[transition-state theory on PBEsol with r2SCAN+rVV10's prefactor] single Ti atom adsorbed on Cu(110) at a biaxial strain of −3% (remark: not checked against measurements; the adatom is metastable, as it's lower once it enters or rearranges the surface; only a scale, as the barrier is under 3 kT): k_hop per path along the easiest direction (T = 100 °C) = 2.2e+11 s⁻¹, k_hop per path along the easiest direction (T = 250 °C) = 4.6e+11 s⁻¹, k_hop per path along the easiest direction (T = 400 °C) = 6.8e+11 s⁻¹
[HSE06 on r2SCAN geometries] GaN (P63mc, hexagonal), Ca replacing Ga at a screw-type threading dislocation with a c-type Burgers vector, Burgers vector [0001], line along [0001], lowest core structure found, one defect per 10.4 Å of line (remark: the same calculation in r2SCAN missed its lab check in Si): defect–dislocation interaction energy at E_F = E_g/2 above the VBM, attraction counted as positive, charge 0 at the core and -1 in bulk = 1.94 eV, E_b to the dislocation (q = +1, E_b > 0 attractive) = 4.85 eV, E_b to the dislocation (q = 0, E_b > 0 attractive) = 3.29 eV, E_b to the dislocation (q = -1, E_b > 0 attractive) = 1.73 eV
[LAK on r2SCAN geometries] non-crystalline Ga-Zn oxide of metal composition Ga:Zn = 1:2, O atom (bonded to 1 Ga and 3 Zn; 2.89 Å from the defect) at interstitial H (charge +1; as a hydroxyl; nearest metals Ga at 2.5 Å, Zn at 2.6 Å, Zn at 2.7 Å, Ga at 2.8 Å and Zn at 3.0 Å) (remark: such values missed their lab check; a learned potential made the glass; includes a lasting rearrangement of the glass): ¹⁷O NMR quadrupolar coupling parameter C_Q = 1.26 MHz
[G0W0@ωB97X-D3(BJ)//ωB97X-D3(BJ)] gaseous Pd(NH2)(hfac), name: amido(hexafluoroacetylacetonato)palladium (remark: not checked against measurements): ionization energy of occupied level 13, counted from the highest, degenerate levels grouped = 16.1 eV, ionization energy of occupied level 14, counted from the highest, degenerate levels grouped = 16.1 eV, ionization energy of occupied level 15, counted from the highest, degenerate levels grouped = 16.4 eV, ionization energy of occupied level 16, counted from the highest, degenerate levels grouped = 16.8 eV, ionization energy of occupied level 17, counted from the highest, degenerate levels grouped = 17.1 eV, ionization energy of occupied level 18, counted from the highest, degenerate levels grouped = 17.1 eV
[r2SCAN on HSE06 geometries] diamond cubic Si (Fd-3m), Sn on Si's site next to interstitial Co, charge +1, spin 1, about C2v symmetry, nucleus: Si with 4 Si at 2.35 to 2.39 Å and 1 Co at 2.76 Å, 2.76 Å from the atom with the most spin, mean of 4 alike: net spin within the atom's Voronoi cell = -0.002 electrons
[rev-vdW-DF2] pristine Ag(111), ordered monolayer of the thiol C12H23F3S (R-SH → RS* + ½ H2, R = 12,12,12-trifluorododecyl), 4.63 molecules per nm², 1 per cell (remark: this kind of calculation missed its lab check; without the metal adatoms that real thiolates bind; such tilts were far too large): inclination of the molecular tails to the surface normal = 37 deg
[DD-PBE0 on HSE06 geometries] bixbyite In2O3 (Ia-3), Be on In's site, charge +1, spin 1, on the In site with 6 O at a mean 2.19 Å, about C1 symmetry, nucleus: In with 6 O at 2.14 to 2.32 Å, 2.24 Å from the atom with the most spin (remark: a lower, rearranged state exists; the isotropic part lacks core polarization): indium-115 isotropic HFC constant = -37.2 MHz, axial component of the ¹¹⁵In hyperfine tensor, (A∥ − a_iso)/2 = -1.00 MHz
[harmonic transition-state theory on rev-vdW-DF2] reaction HI* + O* → OH* + I* on Al/Cu-terminated θ-CuAl2(101) (remark: this method missed its lab check on barriers): log10(k_f/s⁻¹) at 200 °C, per site at unit coverages = 10.8, log10(k_f/s⁻¹) at 300 °C, per site at unit coverages = 11.0, log10(k_f/s⁻¹) at 400 °C, per site at unit coverages = 11.0, log10 of the reverse rate constant in s⁻¹ at 300 °C, per site at unit coverages = 3.9
[rev-vdW-DF2] Cl loss from SiCl2* to give SiCl* and Cl* on the Si-terminated (210) facet of HfSi (axis convention b < c < a): Si-Cl bond length in the transition state (breaking bond) = 2.88 Å, absolute value of the transition-state imaginary frequency, frozen slab = 74 cm-1, net adsorbate charge at the transition state from Bader analysis = -0.92 e, zero-point energy correction to the forward activation energy = -0.01 eV
[DFT-r2SCAN] SiC (P63mc, hexagonal), 6H polytype, in tension along [10-10], other stresses relaxed (remark: not checked against measurements): engineering strain corresponding to the ideal tensile strength = 17.5 %
[DFT-HSE06] α-quartz SiO2 (P3221), C on Si's site next to Mg on Si's site, in its lowest form at each charge (remark: not checked against measurements): dΔE_f/dε for (001) in-plane biaxial strain (positive in tension), q = -2, ε_F = 0 at the VBM = 13 meV/%, minimum ∂E_form/∂ε over orientations, uniaxial tension along [100] with lateral relaxation, charge state -2, Fermi level at E_v = -32 meV/%, max. dE_f/dε over orientations (uniaxial stress ∥ [100], tensile ε > 0, q = -2, E_F = E_VBM) = 55 meV/%
[rev-vdW-DF2//r2SCAN+rVV10] Cl/Ge(001)-(2×1), reaction SiH2Cl2(g) + Cl* → H* + SiHCl3(g) (exchange with a surface group; the two bonds swap partners) at a surface Ge atom, 2.56 nm² cell (remark: not checked against measurements): ΔE_ads before reaction (negative if bound) = -0.21 eV, overall reaction energy, from separated reactants to separated products = -0.25 eV, reaction energy ΔE, separated reactants → adsorbed products (before desorption) = -0.32 eV, desorption energy of the gaseous product = 0.07 eV
[r2SCAN on HSE06 geometries] sapphire (Al2O3), N_O–Mg_Al center, charge +3, spin 1/2, about C1 symmetry, nucleus: Al with 5 O at 1.73 to 1.92 Å, 2.34 Å from the atom with the most spin (remark: the isotropic part lacks core polarization): ²⁷Al isotropic hyperfine coupling constant = -1.45 MHz, ²⁷Al anisotropic hyperfine constant b (A∥ = a + 2b) = 1.16 MHz
[CCSD(T)//ωB97X-D3(BJ)] gaseous CHF2CF2CHF2, name: 1,1,2,2,3,3-hexafluoropropane (remark: not checked against measurements; the ion is at best metastable): adiabatic electron affinity (anion is a weakly bound complex of fragments) = -0.09 eV, vertical photodetachment energy of the anion (loosely associated fragments) = 5.24 eV
[r2SCAN+rVV10] hydroxylated monoclinic ZrO2(-111), with 4.5 bridging OH per nm², band of the bend of OH bonded to Hf and Zr (mixed with the bend of OH bonded to Zr; the 3rd highest in wavenumber of 3 such; one mode per cell) at the reacting site after the step O-HfCl3* + H2O → O-HfCl2(OH)* + HCl (earlier: HfCl4 binds at O-H and loses Cl as HCl), 1.3 nm² cell (remark: such values missed their lab check in r2SCAN+rVV10; the product may have lower forms): wave number (harmonic) = 648 cm-1, harmonic frequency with H replaced by D = 497 cm-1
[r2SCAN on RPBE geometries] Co (P63/mmc), Ti on Co's site at the prismatic ⟨a⟩ edge dislocation, Burgers vector 1/3⟨11-20⟩, line along [0001], glide plane (1-100), one defect per 8.2 Å of line (remark: this method missed its lab check in other metals; this method wrongly puts fcc cobalt below hcp): defect–dislocation binding energy, positive for attraction = 1.20 eV